| crystal | symmetry | case | functional | remark | result |
|---|---|---|---|---|---|
| MoO2Br2 adsorbed on Mo(110) precovered with 3.6 C2H5 per nm² | - | 1.12 nm² cell | rev-vdW-DF2 | this method missed its lab check on clean surfaces; the layer rearranges into a higher form than its reference, and a lower one may exist | adsorption energy ΔE_ads (exothermic negative) -4.53 eV |
| the gas-phase dissociation NCl3⁻ (much stretched) → NCl2 + Cl⁻ | - | - | ωB97M-V//ωB97X-D3(BJ) | not checked against measurements | E_diss at 0 K 0.23 eV |
| an isolated pair of neutral Rb and Lu atoms | - | lowest electronic state found, relative to the separate atoms | scalar-relativistic MP2 | not checked against measurements | two-body interaction energy at 2.8 Å separation 1.089 eV; two-body interaction energy at 3 Å separation 0.784 eV; two-body interaction energy at 3.25 Å separation 0.397 eV |
| In-Ga-O in the amorphous phase, cation composition In:Ga = 1:1 | - | - | DD-PBE0 | a learned potential made the glass; larger cells give narrower gaps | calculated electronic band gap, tail states included 3.60 eV |
| the reaction NiO(dmap)* → Ni(dmap)* + O* on Ni(111) | - | dmap: 1-dimethylamino-2-propoxide | harmonic transition-state theory on rev-vdW-DF2 | this method missed its lab check on barriers | 200 °C forward rate constant, log10(k/s⁻¹) 9.4; 300 °C forward rate constant, log10(k/s⁻¹) 10.0; 400 °C forward rate constant, log10(k/s⁻¹) 10.4; common logarithm of the rate constant of the back reaction in s⁻¹ per site, at 300 °C and unit coverages 11.5 |
| oxygen vacancy (V_O) in amorphous indium gallium oxide with In:Ga = 1:5 | - | EF − E_CBM = 0, Δμ = 0 with respect to ½O₂ | HSE06 (relaxed in HSE06) | a learned potential made the glass; not checked against measurements | SD over samples of the formation energy at the ground-state site, q = +2 0.17 eV; SD over samples of the formation energy at the ground-state site, q = 0 0.20 eV |
| encounter complex for gas-phase conversion of SiH₂Cl₂ and Al(C₂H₅)₃ into SiHCl₂CH₂CH₃ and AlH(C₂H₅)₂ by ligand exchange | - | S = 0 | PBE0-D3(BJ)//ωB97X-D3(BJ) | not checked against measurements | ΔH_298 with respect to the isolated reactants -27.3 kJ mol⁻¹ |
| bond cleavage in I2* to give 2 I* at the IrSi(011) surface terminated by Si atoms (Miller indices for b < a < c) | - | - | harmonic transition-state theory on RPBE//rev-vdW-DF2 | the saddle is mainly another motion than the bond's breaking | 200 °C forward rate constant, log10(k/s⁻¹) 11.1; 300 °C forward rate constant, log10(k/s⁻¹) 11.3; 400 °C forward rate constant, log10(k/s⁻¹) 11.4; common logarithm of the rate constant of the back reaction in s⁻¹ per site, at 300 °C and unit coverages -3.7; log10 of the probability of reaction per surface impingement from the gas at 300 °C -0.2 |
| Si3≡Si• dangling bond near the Al₂O₃/Si(001) interface | - | 0.9 Å into the Si from interface 1, the upper (001) face of Si against Al2O3, total charge 0, reaction: Si• + HF → Si-F + H | r²SCAN+rVV10 | one path at one site in one model; the start was held apart, and is no minimum; the released atom ends up bonded, not free; more than one step, with one saddle converged; the path dips below its start; not checked against measurements | ΔE‡ (forward) 0.51 eV |
| wurtzite beryllium oxide | P6₃mc, no. 186 | Li in an interstitial position (Liᵢ) | HSE06 | a lower state may be missing; the host's gap may be too narrow; this method missed its lab check | (+/0) donor level above the valence band 8.53 eV; (+/0) donor level below the conduction band 1.04 eV |
| electron-induced dipolar dissociation of gaseous MoOF₂ into F⁻ and MoOF⁺ | - | - | B2GP-PLYP-D3(BJ)//ωB97X-D3(BJ) | not checked against measurements | thermodynamic energy threshold E_thr at 0 K 10.61 eV |
| Sb substituting for one Si atom at a depth of 0.4 Å in Si-terminated TaSi₂(101̄2) | - | - | RPBE on rescaled rev-vdW-DF2 geometries | the same calculation in rev-vdW-DF2 missed its lab check on pure metals | formation energy of substitutional Sb at the Si site relative to SbH₃(g) − 3/2 H₂(g) and Si(s) -1.63 eV; seg. energy (ref. like site at depth 4.2 Å, negative favors this site) -2.38 eV |